| Compound | Space group | Case | Method | Volume [Å³/atom] |
|---|---|---|---|---|
| tetragonal C3NbTaTi | I4mm | -0.5% [110] uniaxial strain | DFT-r2SCAN | 10.9 |
| tetragonal GePdSi | P4/nmm | - | MACE-MPA-0 (machine-learned potential) | 16.7 |